Computed values

Cu6GaSn (Pmm2) by PBEsol+D3(BJ) => mean density of states in a window of roughly ±0.2 eV centred on E_F 0.281 states/eV per atom